Computed values

[harmonic transition-state theory on optB88-vdW//rev-vdW-DF2] reaction Ru(PhEt)(chd)* → Ru(cyclo[C(CHCH3)CHCHCHCHCH])(chd)* + H* on Ru(0001) precovered with 10.1 H per nm², 1.59 nm² cell, PhEt: ethylbenzene, chd: 1,3-cyclohexadiene (remark: the same calculation in rev-vdW-DF2 missed its lab check on clean surfaces' barriers; the search may have missed a lower arrangement of the layer; any barrier to entering the layer is left out; may be too fast, as any rise to the separated fragments isn't counted): log10(s_r) at 300 °C, with s_r the reactive sticking coefficient without blocking by the layer = 0.0
[harmonic transition-state theory on optB88-vdW//rev-vdW-DF2] *MoCl4 → *MoCl3 + *Cl on Mo(110) predosed with oxygen to 6.2 atoms nm⁻², simulation cell of 1.12 nm² in the surface plane (remark: the same calculation in rev-vdW-DF2 missed its lab check on clean surfaces' barriers; the layer rearranges into a higher form than its reference, and a lower one may exist; may be too fast, as any rise to the separated fragments isn't counted): log10(s_r) at 300 °C, with s_r the reactive sticking coefficient without blocking by the layer = 0.0